First-principles data

Calculations on Mg$_2$Sc$_3$Y (space group P4/mmm) with r2SCAN yield a theoretical energy band gap of 0.0 eV.
With r2SCAN+rVV10, we obtain for Ba$_4$ClPSe$_2$ (space group P2/m) a theoretical energy band gap of 0.8 eV.